The initial uptake of bis(cyclopentadienyl)dihydridomolybdenum after the inhibitor aniline (100 Pa; a full layer wherever it stays) on bare W(110) versus amorphous Si₃N₄ with surface densities of 4.3 nm⁻² NH₂ and 4.3 nm⁻² NH (precursor partial pressure 10 Pa) was studied in transition-state theory on r²SCAN+rVV10 (no better than guessing on published processes) (remark: this method missed its lab check on sticking probabilities; first steps on ideal surfaces, not a film's selectivity; one patch of a glass that a learned potential made; the limits are for a further step that takes 1 s or no time; the slab has a lower form; this approach missed its lab check on selectivity; uptake on W(110) may be too high), where its lower bound on log10 of the ratio of uptake rates, W(110) to Si₃N₄, at 350 °C equals 14.5 and its upper estimate of log10 of the uptake rate on W(110) relative to Si₃N₄ at 350 °C equals 16.6.